Simulation summary

Q: What does SevenNet-0 (machine-learned potential) give for Hf5TaN6 (No. 38) (-1.6% biaxial strain in the (001) plane)?
A: The strain-induced change in total energy is 8.519 meV per atom and the average in-plane normal stress (+ tensile, − compressive) is -7.408 GPa.

Q: What does SevenNet-l3i5 (machine-learned potential) give for Cr2PI (No. 31) (remark: doubtful; without LO-TO splitting)?
A: The ω_max(Γ) is 483 cm⁻¹.

Task: estimate the HSE06@PBE result for ordered ZnS0.75Se0.25 (No. 156).
Answer: calculated minimum vertical band gap 2.733 eV

Task: estimate the DFT-PBEsol result for TaWMo3P5 (No. 156) (-1.6% biaxial strain in the (10-10) plane).
Answer: density of electronic states g(E) within roughly 0.2 eV on either side of the Fermi level 0.399 states/eV per atom, strain-induced change in total energy 11.58 meV per atom and average in-plane normal stress (+ tensile, − compressive) -7.872 GPa